Computed values

Task: estimate the HSE12 result for FePdSb (P4/nmm) (spins up-up-down-down).
Answer: net magnetic moment μ 0.00 μ_B/atom

Task: estimate the PBEsol+SOC result for Pd8Mn (I4/mmm, No. 139).
Answer: net magnetic moment μ 0.59 μ_B/atom